{"compound": "AuHfTi", "space_group": "P-3m1", "method": "vdW-DF-cx", "mean density of states in a window of roughly ±0.2 eV centred on E_F [states/eV per atom]": 1.103}
{"compound": "FePdRhGe", "space_group": "F-43m", "method": "DFT (PBEsol)", "remark": "doubtful: the cell is unstable against strain in DFT", "elastic tensor component C11 [GPa]": 120.3, "elastic tensor component C12 [GPa]": 236.8, "elastic tensor component C44 [GPa]": 58.53}
{"compound": "Li2AgPS4", "space_group": "I-42m", "method": "DFT (PBEsol)", "lowest q = 0 optical phonon frequency ν_opt (minus sign if imaginary) [cm⁻¹]": 50.02, "average ε_∞": 5.619, "orientationally averaged refractive index in the long-wavelength limit": 2.370, "birefringence (n_e − n_o)": -0.231}
{"compound": "Ba2TlKBr6", "space_group": "R3", "method": "WC", "heat of formation [eV/atom]": -2.0}